[r2SCAN] cubic TiTaCrIr (F-43m): partial DOS of Ti 3d states at EF per eV and Ti atom = 0.16, partial DOS of Ta 5d states at EF per eV and Ta atom = 0.13, partial DOS of Cr 3d states at EF per eV and Cr atom = 0.27, partial DOS of Ir 5d states at EF per eV and Ir atom = 0.053
[r2SCAN] tetragonal NiPdSn4 (P4/mmm): partial DOS of Ni 3d states at EF per eV and Ni atom = 0.43, partial DOS of Pd 4d states at EF per eV and Pd atom = 0.18, partial DOS of Sn 5s states at EF per eV and Sn atom = 0.098, partial DOS of Sn 5p states at EF per eV and Sn atom = 0.27
[r2SCAN+U+rVV10] Co2MnO6 (P-1): Co 3d orbital occupancy per atom = 6.9, occupied Co 3d band center relative to the valence band maximum = -3.52 eV, Mn 3d orbital occupancy per atom = 4.8, occupied Mn 3d band center relative to the valence band maximum = -3.72 eV, O 2p orbital occupancy per atom = 4.8, occupied O 2p band center relative to the valence band maximum = -2.92 eV
[r2SCAN+U] olivine lithium manganese arsenate: B/G = 2.02, P-wave velocity VP = 5.80 km s⁻¹, speed of sound (transverse waves) = 3.16 km s⁻¹, Debye velocity = 3.53 km s⁻¹, Debye temperature = 464 K, minimum lattice thermal conductivity κ_min = 1.3 W/m·K
[r2SCAN] tetragonal CeRh2Si2 (I4/mmm): electric field gradient Vzz at Rh = -2.61 ×10²¹ V/m², Rh-site field-gradient asymmetry parameter = 0.00, electric field gradient Vzz at Si = 1.40 ×10²¹ V/m², Si-site field-gradient asymmetry parameter = 0.00
[r2SCAN] tetragonal CaLa2Pt2 (P4/mbm): K0 = 69 GPa
[r2SCAN+U shifted to the HSE06 gap] SrNiRu2O8 (C2/m): theoretical onset–gap separation (E_onset − E_gap) = 0.23 eV, photon energy at which the direct absorption coefficient reaches 10 μm⁻¹ = 2.93 eV, absorption coefficient at 589 nm from direct transitions = 0.00 per μm, ideal solar cell efficiency η (thickness L = 0.5 μm, direct absorption) = 12.6 %
[HSE06] monoclinic Li3Mn2HfSe6 (C2/m): theoretical single-spin-channel band gap = 2.12 eV
[r2SCAN] rhombohedral La2MgIrO6 (R-3): Ir–O nearest-neighbor distance = 2.01 Å, Mg–O nearest-neighbor distance = 2.04 Å, La–O nearest-neighbor distance = 2.40 Å
[r2SCAN+rVV10] triclinic C18H10ClN3O3 (P-1): H–N nearest-neighbor distance = 1.03 Å, C–H nearest-neighbor distance = 1.08 Å, C–N nearest-neighbor distance = 1.15 Å, C–O nearest-neighbor distance = 1.22 Å, minimum C–C interatomic distance = 1.38 Å, C–Cl nearest-neighbor distance = 1.74 Å
[r2SCAN+rVV10] triclinic C36H44 (P-1): mean net atomic charge of C from Bader analysis = -0.01 e, mean net atomic charge of H from Bader analysis = 0.01 e
[r2SCAN] MgPdPtAu (Pmmm): average Bader volume per Mg atom = 5.3 Å3, average Bader volume per Pd atom = 17.5 Å3, average Bader volume per Pt atom = 20.7 Å3, average Bader volume per Au atom = 19.7 Å3
[r2SCAN] Ti5P3O (P63/mcm): ε1 at 633 nm = -7.9, ε″(633 nm) = 19
[r2SCAN shifted to the HSE06 gap] monoclinic lanthanum pyrosilicate (P2_1/c): long-wavelength limit of the optical refractive index n∞ = 1.75, high-frequency dielectric constant ε∞ = 3.06, index of refraction at 589 nm = 1.77, birefringence in the long-wavelength limit = 0.058, double refraction for 589 nm light = 0.061, νd = 56; vs experimental value: La2Si2O7 (phase not stated): refractive index = 1.762 (at 589 nm, greatest principal value)
[r2SCAN] orthorhombic Ti3FeIr2GaAl2 (Amm2): partial DOS of Ti 3d states at EF per eV and Ti atom = 0.41, partial DOS of Fe 3d states at EF per eV and Fe atom = 0.35, partial DOS of Ir 5d states at EF per eV and Ir atom = 0.15, partial DOS of Ga 4s states at EF per eV and Ga atom = 0.011, partial DOS of Ga 4p states at EF per eV and Ga atom = 0.20, partial DOS of Al 3p states at EF per eV and Al atom = 0.22
[HSE06] monoclinic Pa2SeBr8 (C2/m): theoretical Eg (direct) = 2.02 eV, theoretical energy gap including spin-orbit interaction = 1.77 eV, theoretical smallest same-k valence-to-conduction gap with SOC = 1.77 eV